Task: estimate the PBEsol result for an Al atom occupying a Zn lattice site (AlZn) (next to 6 Ag and 2 Au) in AuAg₅Zn₆ (No. 65) (1-in-18 replacement).
Answer: density of states N(E) averaged over approximately E_F ± 0.4 eV 0.238 states/eV per atom